First-principles data

| formula | symmetry | theory | E_form [eV per atom] |
|---|---|---|---|
| GeS₇TaW | P2/m | r²SCAN+rVV10 | -0.74 |
| FeTi3S6 | P-31c | r2SCAN | -1.40 |
| Ge₂K₃LiSi₂ | Pnma | r2SCAN | -0.24 |
| BeIrMnRu | P4mm | r²SCANh | -0.36 |
| NaTaWN4 | Pm | r2SCAN | -0.81 |
| AsAu₂PZr | P2₁/m | r²SCAN+rVV10 | -0.59 |
| CaNiO₄Sc | P2₁/c | r²SCAN+U | -2.67 |
| LaNbO | P4/nmm | r2SCAN | -1.98 |
| HfTi2O6 | P2/c | r2SCAN | -3.47 |
| MoO₇SbY | R-3 | r²SCAN+rVV10 | -2.37 |
| HoSnTi₃ | I4/mmm | r2SCAN | -0.18 |
| Al₄Mo₆O₁₅ | P1 | r²SCAN+U | -2.32 |
| BiO₄Y | P2₁/c | r2SCAN | -2.17 |
| HfNa₂S₃ | C2/m | r2SCAN | -1.72 |
| O₅Sc₂W | P2₁/c | r2SCAN | -3.15 |
| Fe₃MnTi₂ | R-3m | r2SCAN | -0.20 |
| Ag4TeO5 | P-1 | r2SCAN | -0.54 |
| Co₂Hf₂In₂Pd₄Sb₃Sc₃ | I-4m2 | r²SCAN+rVV10 | -0.70 |
| MoAl4C3 | P-1 | r2SCAN | -0.09 |
| Ga₂Mo₃N₆ | P6₃/mcm | r2SCAN | -0.48 |
| Mo₂N₆W | P-62m | r2SCAN | -0.39 |
| NiSiSr₂ | R3m | r²SCAN+rVV10 | -0.36 |
| AlWO5 | P21/c | r²SCAN+rVV10 | -2.46 |
| InRhRuSb₄ | P2₁/c | r²SCAN+rVV10 | -0.20 |